First-principles data

PBE gives trigonal ordered Ta0.5Nb0.5C (P-3m1) a volume of 11.3 Å³/atom.
PBEsol predicts that monoclinic ordered CuIn0.5Al0.5O2 (C2/m) has a volume of 11.7 Å³/atom.
r2SCAN gives cubic intermetallic MoNi2Al (Fm-3m) a volume of 12.6 Å³/atom.
PBEsol predicts that orthorhombic ordered Ta0.5Nb0.5As0.5P0.5 (Imm2) has a volume of 16.3 Å³/atom.
PBE gives tetragonal AgPbOF (P4/nmm) a volume of 16.0 Å³/atom.
r2SCAN predicts that orthorhombic yttrium scandium indium nitride (YSc2In2N5) (Imm2) has a volume of 12.5 Å³/atom.
PBEsol predicts that Na3CaBiSe4 (P-43m) has a volume of 31.4 Å³/atom.
PBEsol gives orthorhombic GeZrCSn (Pmm2) a volume of 20.5 Å³/atom.
PBEsol predicts that orthorhombic hafnium zirconium niobium oxide (Hf2ZrNbO8) (Amm2) ((010)-plane biaxial strain: -0.5%) has a volume of 10.7 Å³/atom.
r2SCAN predicts that tetragonal ordered Sn0.5Ge0.25Si0.25 (P-4m2) (under uniaxial strain of +1% in the [110] direction) has a volume of 28.0 Å³/atom.
PBE predicts that monoclinic lead zirconium titanium oxide (Pb3Zr2TiO9) (Cm) (under uniaxial strain of +1.5% in the [001] direction) has a volume of 14.4 Å³/atom.
MACE-MPA-0 (machine-learned potential) predicts that tetragonal barium lead zirconium oxide (BaPbZr2O6) (I-42m) has a volume of 15.0 Å³/atom.